DFT results

When Ga-site Mg (Mg_{Ga}) in corundum-type Ga2O3 (1×10²⁰ cm⁻³ of defects in the -1 charge state, neglecting phonon-carrier scattering) is calculated with r²SCAN + T-matrix and Boltzmann transport (remark: this method missed its lab check on dopants that give free carriers), the mean phonon-defect scattering rate from the mass change alone (1.5 THz) is 0.096 ns⁻¹, the mean phonon-defect scattering rate from the mass change alone (2 THz) is 0.31 ns⁻¹, the mean phonon-defect scattering rate from the mass change alone (3 THz) is 1.7 ns⁻¹, the mean phonon-defect scattering rate from the mass change alone (4 THz) is 8.4 ns⁻¹, the mean phonon-defect scattering rate from the mass change alone (6 THz) is 37 ns⁻¹ and the mean phonon-defect scattering rate from the mass change alone (8 THz) is 48 ns⁻¹.
When B-site Al (Al_{B}) in BN (space group F-43m, no. 216) (neutral defects at 1e20 cm⁻³) is calculated with PBEsol (partly with r²SCAN force constants) + T-matrix and Boltzmann transport (remark: the same calculation in r2SCAN missed its lab check), the mean phonon-defect scattering rate from the mass change alone (3 THz) is 0.041 ns⁻¹, the mean phonon-defect scattering rate from the mass change alone (4 THz) is 0.14 ns⁻¹, the mean phonon-defect scattering rate from the mass change alone (6 THz) is 0.90 ns⁻¹, the mean phonon-defect scattering rate from the mass change alone (8 THz) is 4.1 ns⁻¹, the mean phonon-defect scattering rate from the mass change alone (12 THz) is 61 ns⁻¹ and the mean phonon-defect scattering rate from the mass change alone (16 THz) is 73 ns⁻¹.
When an O substitutional (O_{C}) in diamond (C) (neutral charge state, spin moment 2 μB, defect density 1×10²⁰ cm⁻³) is calculated with HSE06 (partly with r²SCAN force constants) + T-matrix and Boltzmann transport (remark: the same calculation in r2SCAN missed its lab check; leaves out scattering by the defect's spin or reorientation; from a small supercell, whose images affect the defect strongly), the mean phonon-defect scattering rate from the mass change alone (4 THz) is 0.0045 ns⁻¹, the mean phonon-defect scattering rate from the mass change alone (6 THz) is 0.025 ns⁻¹, the mean phonon-defect scattering rate from the mass change alone (8 THz) is 0.085 ns⁻¹, the mean phonon-defect scattering rate from the mass change alone (12 THz) is 0.60 ns⁻¹, the mean phonon-defect scattering rate from the mass change alone (16 THz) is 3.7 ns⁻¹ and the mean phonon-defect scattering rate from the mass change alone (24 THz) is 10 ns⁻¹.
We ran HSE06 (partly with r²SCAN force constants) + T-matrix and Boltzmann transport on C-site W (W_{C}) in 3C-SiC (1×10²⁰ cm⁻³ defects in the +4 charge state, W displaced on relaxation into an interstitial–vacancy-like pair, without phonon–carrier scattering) (remark: the same calculation in r2SCAN missed its lab check on dopants that give free carriers) and found that its mean phonon-defect scattering rate from the mass change alone (2 THz) is 4.0 ns⁻¹, its mean phonon-defect scattering rate from the mass change alone (3 THz) is 50 ns⁻¹, its mean phonon-defect scattering rate from the mass change alone (4 THz) is 700 ns⁻¹, its mean phonon-defect scattering rate from the mass change alone (6 THz) is 140 ns⁻¹, its mean phonon-defect scattering rate from the mass change alone (8 THz) is 67 ns⁻¹ and its mean phonon-defect scattering rate from the mass change alone (12 THz) is 78 ns⁻¹.
We ran PBEsol (partly with r²SCAN force constants) + T-matrix and Boltzmann transport on Mg-site C (C_{Mg}) in B1 MgO (charge state +2, off-center C, free-carrier scattering neglected, defect concentration 1×10²⁰ cm⁻³) (remark: the same calculation in r2SCAN missed its lab check on dopants that give free carriers) and found that its mean phonon-defect scattering rate from the mass change alone (2 THz) is 0.024 ns⁻¹, its mean phonon-defect scattering rate from the mass change alone (3 THz) is 0.12 ns⁻¹, its mean phonon-defect scattering rate from the mass change alone (4 THz) is 0.40 ns⁻¹, its mean phonon-defect scattering rate from the mass change alone (6 THz) is 2.1 ns⁻¹, its mean phonon-defect scattering rate from the mass change alone (8 THz) is 9.9 ns⁻¹ and its mean phonon-defect scattering rate from the mass change alone (12 THz) is 14 ns⁻¹.
When O-site F (F_{O}) in alpha-Al2O3 (space group R-3c, no. 167) (1×10²⁰ cm⁻³ defects in the -1 charge state, F displaced on relaxation into an interstitial–vacancy-like pair, without phonon–carrier scattering) is calculated with PBEsol (partly with r²SCAN force constants) + T-matrix and Boltzmann transport (remark: the same calculation in r2SCAN missed its lab check on dopants that give free carriers), the mean phonon-defect scattering rate from the mass change alone (2 THz) is 0.00096 ns⁻¹, the mean phonon-defect scattering rate from the mass change alone (3 THz) is 0.0050 ns⁻¹, the mean phonon-defect scattering rate from the mass change alone (4 THz) is 0.016 ns⁻¹, the mean phonon-defect scattering rate from the mass change alone (6 THz) is 0.099 ns⁻¹, the mean phonon-defect scattering rate from the mass change alone (8 THz) is 0.25 ns⁻¹ and the mean phonon-defect scattering rate from the mass change alone (12 THz) is 4.7 ns⁻¹.
When Hf-site B (B_{Hf}) in baddeleyite-type HfO2 (1×10²⁰ cm⁻³ defects in the -1 charge state, B displaced on relaxation into an interstitial–vacancy-like pair, without phonon–carrier scattering) is calculated with HSE06 (partly with r²SCAN force constants) + T-matrix and Boltzmann transport (remark: the same calculation in r2SCAN missed its lab check on dopants that give free carriers; the host's anharmonic force constants fit less well than usual), the mean phonon-defect scattering rate from the mass change alone (1.5 THz) is 0.85 ns⁻¹, the mean phonon-defect scattering rate from the mass change alone (2 THz) is 2.5 ns⁻¹, the mean phonon-defect scattering rate from the mass change alone (3 THz) is 14 ns⁻¹, the mean phonon-defect scattering rate from the mass change alone (4 THz) is 38 ns⁻¹, the mean phonon-defect scattering rate from the mass change alone (6 THz) is 53 ns⁻¹ and the mean phonon-defect scattering rate from the mass change alone (8 THz) is 17 ns⁻¹.
We ran r²SCAN + T-matrix and Boltzmann transport on Co on B's site in zinc-blende BP (space group F-43m) (charge +1, 1 unpaired electron, no free-carrier scattering, 1e20 defects/cm³) (remark: this method missed its lab check on dopants that give free carriers; leaves out scattering by the defect's spin or reorientation; rough, as its spin state depends on the k-points) and found that its mean phonon-defect scattering rate from the mass change alone (1.5 THz) is 0.090 ns⁻¹, its mean phonon-defect scattering rate from the mass change alone (2 THz) is 0.31 ns⁻¹, its mean phonon-defect scattering rate from the mass change alone (3 THz) is 2.1 ns⁻¹, its mean phonon-defect scattering rate from the mass change alone (4 THz) is 11 ns⁻¹, its mean phonon-defect scattering rate from the mass change alone (6 THz) is 190 ns⁻¹ and its mean phonon-defect scattering rate from the mass change alone (8 THz) is 85 ns⁻¹.
We ran HSE06 (partly with r²SCAN force constants) + T-matrix and Boltzmann transport on Ge on In's site in ZnInGaO4 (space group R3m) (ordered model, charge +1, no free-carrier scattering, 1e20 defects/cm³) (remark: the same calculation in r2SCAN missed its lab check on dopants that give free carriers; the real, disordered material conducts heat much less well) and found that its mean phonon-defect scattering rate from the mass change alone (0.5 THz) is 0.0019 ns⁻¹, its mean phonon-defect scattering rate from the mass change alone (1 THz) is 0.030 ns⁻¹, its mean phonon-defect scattering rate from the mass change alone (1.5 THz) is 0.16 ns⁻¹, its mean phonon-defect scattering rate from the mass change alone (2 THz) is 0.45 ns⁻¹, its mean phonon-defect scattering rate from the mass change alone (3 THz) is 10 ns⁻¹ and its mean phonon-defect scattering rate from the mass change alone (4 THz) is 8.8 ns⁻¹.
When Ga-site C (C_{Ga}) in zincblende GaSb (1×10²⁰ cm⁻³ of defects in the +1 charge state, neglecting phonon-carrier scattering) is calculated with HSE06 (partly with r²SCAN force constants) + T-matrix and Boltzmann transport (remark: the same calculation in r2SCAN missed its lab check on dopants that give free carriers), the mean phonon-defect scattering rate from the mass change alone (0.5 THz) is 0.011 ns⁻¹, the mean phonon-defect scattering rate from the mass change alone (1 THz) is 0.21 ns⁻¹, the mean phonon-defect scattering rate from the mass change alone (1.5 THz) is 2.3 ns⁻¹, the mean phonon-defect scattering rate from the mass change alone (2 THz) is 13 ns⁻¹ and the mean phonon-defect scattering rate from the mass change alone (3 THz) is 16 ns⁻¹.
When P-site B (B_{P}) in zincblende InP (1×10²⁰ cm⁻³ of defects in the -2 charge state, neglecting phonon-carrier scattering) is calculated with r²SCAN + T-matrix and Boltzmann transport (remark: this method missed its lab check on dopants that give free carriers), the mean phonon-defect scattering rate from the mass change alone (0.5 THz) is 0.0015 ns⁻¹, the mean phonon-defect scattering rate from the mass change alone (1 THz) is 0.030 ns⁻¹, the mean phonon-defect scattering rate from the mass change alone (1.5 THz) is 0.24 ns⁻¹, the mean phonon-defect scattering rate from the mass change alone (2 THz) is 1.3 ns⁻¹ and the mean phonon-defect scattering rate from the mass change alone (3 THz) is 1.1 ns⁻¹.
When Ga-site Fe (Fe_{Ga}) in wurtzite GaN (space group P6_3mc, no. 186) (charge state +1, 4 unpaired electrons, free-carrier scattering neglected, defect concentration 1 × 10²⁰ cm⁻³) is calculated with PBEsol (partly with r²SCAN force constants) + T-matrix and Boltzmann transport (remark: the same calculation in r2SCAN missed its lab check on dopants that give free carriers; leaves out scattering by the defect's spin or reorientation; from a small supercell, whose images affect the defect strongly; sensitive to a small gap between the defect's levels), the mean phonon-defect scattering rate from the mass change alone (1 THz) is 0.0019 ns⁻¹, the mean phonon-defect scattering rate from the mass change alone (1.5 THz) is 0.0099 ns⁻¹, the mean phonon-defect scattering rate from the mass change alone (2 THz) is 0.033 ns⁻¹, the mean phonon-defect scattering rate from the mass change alone (3 THz) is 0.20 ns⁻¹, the mean phonon-defect scattering rate from the mass change alone (4 THz) is 1.0 ns⁻¹ and the mean phonon-defect scattering rate from the mass change alone (6 THz) is 6.2 ns⁻¹.
We ran PBEsol (partly with r²SCAN force constants) + T-matrix and Boltzmann transport on Ti on Al's site in wurtzite AlN (space group P63mc) (charge +1, no free-carrier scattering, 1e20 defects/cm³) (remark: the same calculation in r2SCAN missed its lab check on dopants that give free carriers) and found that its mean phonon-defect scattering rate from the mass change alone (2 THz) is 0.087 ns⁻¹, its mean phonon-defect scattering rate from the mass change alone (3 THz) is 0.52 ns⁻¹, its mean phonon-defect scattering rate from the mass change alone (4 THz) is 2.1 ns⁻¹, its mean phonon-defect scattering rate from the mass change alone (6 THz) is 30 ns⁻¹, its mean phonon-defect scattering rate from the mass change alone (8 THz) is 35 ns⁻¹ and its mean phonon-defect scattering rate from the mass change alone (12 THz) is 28 ns⁻¹.
When Si-site In (In_{Si}) in zincblende Ge0.5Si0.5 (ordered approximant, net defect charge -1 e, 1×10²⁶ defects/m³, e-ph scattering omitted) is calculated with r²SCAN + T-matrix and Boltzmann transport (remark: this method missed its lab check on dopants that give free carriers; the real, disordered material conducts heat much less well), the mean phonon-defect scattering rate from the mass change alone (0.5 THz) is 0.014 ns⁻¹, the mean phonon-defect scattering rate from the mass change alone (1 THz) is 0.28 ns⁻¹, the mean phonon-defect scattering rate from the mass change alone (1.5 THz) is 2.1 ns⁻¹, the mean phonon-defect scattering rate from the mass change alone (2 THz) is 16 ns⁻¹, the mean phonon-defect scattering rate from the mass change alone (3 THz) is 50 ns⁻¹ and the mean phonon-defect scattering rate from the mass change alone (4 THz) is 24 ns⁻¹.
When Al-site Ga (Ga_{Al}) in zincblende AlP (neutral defects at 1e20 cm⁻³) is calculated with r²SCAN + T-matrix and Boltzmann transport (remark: this method missed its lab check), the mean phonon-defect scattering rate from the mass change alone (1 THz) is 0.093 ns⁻¹, the mean phonon-defect scattering rate from the mass change alone (1.5 THz) is 0.59 ns⁻¹, the mean phonon-defect scattering rate from the mass change alone (2 THz) is 2.7 ns⁻¹, the mean phonon-defect scattering rate from the mass change alone (3 THz) is 55 ns⁻¹, the mean phonon-defect scattering rate from the mass change alone (4 THz) is 68 ns⁻¹ and the mean phonon-defect scattering rate from the mass change alone (6 THz) is 37 ns⁻¹.
When S on Si's site in diamond cubic Si (space group Fd-3m) (charge +2, no free-carrier scattering, 1e20 defects/cm³) is calculated with r²SCAN + T-matrix and Boltzmann transport (remark: this method missed its lab check on dopants that give free carriers), the mean phonon-defect scattering rate from the mass change alone (1 THz) is 0.00053 ns⁻¹, the mean phonon-defect scattering rate from the mass change alone (1.5 THz) is 0.0029 ns⁻¹, the mean phonon-defect scattering rate from the mass change alone (2 THz) is 0.010 ns⁻¹, the mean phonon-defect scattering rate from the mass change alone (3 THz) is 0.088 ns⁻¹, the mean phonon-defect scattering rate from the mass change alone (4 THz) is 0.63 ns⁻¹ and the mean phonon-defect scattering rate from the mass change alone (6 THz) is 1.0 ns⁻¹.
When K on Ga's site in zinc-blende GaAs (space group F-43m) (charge -2, K relaxed off the site, no free-carrier scattering, 1e20 defects/cm³) is calculated with HSE06 (partly with r²SCAN force constants) + T-matrix and Boltzmann transport (remark: the same calculation in r2SCAN missed its lab check on dopants that give free carriers; from a small supercell, whose images affect the defect strongly; rough, as an atom is too loosely held to be harmonic), the mean phonon-defect scattering rate from the mass change alone (0.5 THz) is 0.0020 ns⁻¹, the mean phonon-defect scattering rate from the mass change alone (1 THz) is 0.037 ns⁻¹, the mean phonon-defect scattering rate from the mass change alone (1.5 THz) is 0.25 ns⁻¹, the mean phonon-defect scattering rate from the mass change alone (2 THz) is 1.6 ns⁻¹, the mean phonon-defect scattering rate from the mass change alone (3 THz) is 11 ns⁻¹ and the mean phonon-defect scattering rate from the mass change alone (4 THz) is 1.9 ns⁻¹.
When O-site H (H_{O}) in monoclinic ZrO2 (space group P2_1/c, no. 14) (O_3c site, defect charge +1, N_def = 1×10²⁰ cm⁻³, scattering by carriers omitted) is calculated with HSE06 (partly with r²SCAN force constants) + T-matrix and Boltzmann transport (remark: the same calculation in r2SCAN missed its lab check on dopants that give free carriers; the host's anharmonic force constants fit less well than usual), the mean phonon-defect scattering rate from the mass change alone (1.5 THz) is 0.013 ns⁻¹, the mean phonon-defect scattering rate from the mass change alone (2 THz) is 0.040 ns⁻¹, the mean phonon-defect scattering rate from the mass change alone (3 THz) is 0.19 ns⁻¹, the mean phonon-defect scattering rate from the mass change alone (4 THz) is 1.2 ns⁻¹, the mean phonon-defect scattering rate from the mass change alone (6 THz) is 6.8 ns⁻¹ and the mean phonon-defect scattering rate from the mass change alone (8 THz) is 23 ns⁻¹.
When a W substitutional (W_{Ge}) in diamond-cubic Ge (space group Fd-3m, no. 227) (neutral charge state, spin moment 2 μB, defect density 1×10²⁰ cm⁻³) is calculated with PBEsol (partly with r²SCAN force constants) + T-matrix and Boltzmann transport (remark: the same calculation in r2SCAN missed its lab check; leaves out scattering by the defect's spin or reorientation; from a small supercell, whose images affect the defect strongly; the host's gap nearly or wholly closes in this functional), the mean phonon-defect scattering rate from the mass change alone (0.5 THz) is 0.036 ns⁻¹, the mean phonon-defect scattering rate from the mass change alone (1 THz) is 0.92 ns⁻¹, the mean phonon-defect scattering rate from the mass change alone (1.5 THz) is 23 ns⁻¹, the mean phonon-defect scattering rate from the mass change alone (2 THz) is 40 ns⁻¹, the mean phonon-defect scattering rate from the mass change alone (3 THz) is 19 ns⁻¹ and the mean phonon-defect scattering rate from the mass change alone (4 THz) is 13 ns⁻¹.
When Si-site Ca (Ca_{Si}) in beta-Si3N4 (1×10²⁰ cm⁻³ of defects in the -2 charge state, neglecting phonon-carrier scattering) is calculated with HSE06 (partly with r²SCAN force constants) + T-matrix and Boltzmann transport (remark: the same calculation in r2SCAN missed its lab check on dopants that give free carriers; this method makes the pure crystal's conductivity far too high), the mean phonon-defect scattering rate from the mass change alone (2 THz) is 0.024 ns⁻¹, the mean phonon-defect scattering rate from the mass change alone (3 THz) is 0.17 ns⁻¹, the mean phonon-defect scattering rate from the mass change alone (4 THz) is 0.46 ns⁻¹, the mean phonon-defect scattering rate from the mass change alone (6 THz) is 3.8 ns⁻¹, the mean phonon-defect scattering rate from the mass change alone (8 THz) is 11 ns⁻¹ and the mean phonon-defect scattering rate from the mass change alone (12 THz) is 11 ns⁻¹.
We ran PBEsol (partly with r²SCAN force constants) + T-matrix and Boltzmann transport on As-site N (N_{As}) in cubic InAs (space group F-43m, no. 216) (neutral defects at 1e20 cm⁻³) (remark: the same calculation in r2SCAN missed its lab check; the host's gap nearly or wholly closes in this functional) and found that its mean phonon-defect scattering rate from the mass change alone (0.5 THz) is 0.020 ns⁻¹, its mean phonon-defect scattering rate from the mass change alone (1 THz) is 0.47 ns⁻¹, its mean phonon-defect scattering rate from the mass change alone (1.5 THz) is 6.9 ns⁻¹ and its mean phonon-defect scattering rate from the mass change alone (2 THz) is 8.9 ns⁻¹.
We ran r²SCAN + T-matrix and Boltzmann transport on Zn-site Ti (Ti_{Zn}) in wurtzite ZnO (space group P6_3mc, no. 186) (1×10²⁰ cm⁻³ of defects in the +2 charge state, neglecting phonon-carrier scattering) (remark: this method missed its lab check on dopants that give free carriers; the longest shear waves are probably too slow) and found that its mean phonon-defect scattering rate from the mass change alone (0.5 THz) is 0.00088 ns⁻¹ and its mean phonon-defect scattering rate from the mass change alone (1 THz) is 0.013 ns⁻¹.
We ran r²SCAN + T-matrix and Boltzmann transport on As-site O (O_{As}) in cubic BAs (space group F-43m, no. 216) (q = -1, spin moment 2 μB, O relaxed off-site, defect density 1e20 cm⁻³, without phonon-carrier scattering) (remark: this method missed its lab check on dopants that give free carriers; leaves out scattering by the defect's spin or reorientation) and found that its mean phonon-defect scattering rate from the mass change alone (1.5 THz) is 0.13 ns⁻¹, its mean phonon-defect scattering rate from the mass change alone (2 THz) is 0.40 ns⁻¹, its mean phonon-defect scattering rate from the mass change alone (3 THz) is 1.9 ns⁻¹, its mean phonon-defect scattering rate from the mass change alone (4 THz) is 6.4 ns⁻¹, its mean phonon-defect scattering rate from the mass change alone (6 THz) is 37 ns⁻¹ and its mean phonon-defect scattering rate from the mass change alone (8 THz) is 60 ns⁻¹.
We ran PBEsol (partly with r²SCAN force constants) + T-matrix and Boltzmann transport on Al-site Be (Be_{Al}) in cubic AlSb (1×10²⁰ cm⁻³ of defects in the -1 charge state, neglecting phonon-carrier scattering) (remark: the same calculation in r2SCAN missed its lab check on dopants that give free carriers) and found that its mean phonon-defect scattering rate from the mass change alone (0.5 THz) is 0.0018 ns⁻¹, its mean phonon-defect scattering rate from the mass change alone (1 THz) is 0.037 ns⁻¹, its mean phonon-defect scattering rate from the mass change alone (1.5 THz) is 0.49 ns⁻¹, its mean phonon-defect scattering rate from the mass change alone (2 THz) is 2.1 ns⁻¹ and its mean phonon-defect scattering rate from the mass change alone (3 THz) is 1.2 ns⁻¹.